TiO$_2$ in non-crystalline form, reaction Ti-O + NH3 → Ti-NH2 + H-O of one molecule with one Ti-O bond, transition state for attack at the Ti of one TiO6 unit, on a typical 2.02 Å bond whose leaving O is shared by 3 Ti at 109° and 129° to it; r²SCAN+rVV10 (remark: a learned potential made the glass; other bonds change too; the attacked bond doesn't fully break); Ti(attacked)–O(leaving) distance 3.09 Å; r(Ti_attacked–N_molecule) 2.04 Å; distance d(N–H) between the molecule's N and the H being transferred 1.42 Å; distance between the leaving-group oxygen and the transferring hydrogen 1.06 Å